formula & system & method & remark & ⁶⁷Zn NMR quadrupolar coupling parameter C_Q [MHz] & quadrupolar asymmetry parameter η$_Q$ \\
\hline
amorphous InGaZnO4 of low density (5.24 g/cm³) & Zn atom (bonded to 4 O; 3.43 Å from the defect) at interstitial H (charge -1; as H on metal; nearest metals Ga at 1.5 Å, Zn at 2.7 Å, Ga at 2.8 Å, Ga at 3.0 Å and In at 3.0 Å) & r2SCAN & such values missed their lab check; a learned potential made the glass; usually not the lowest form at this charge & -24.6 & 0.89 \\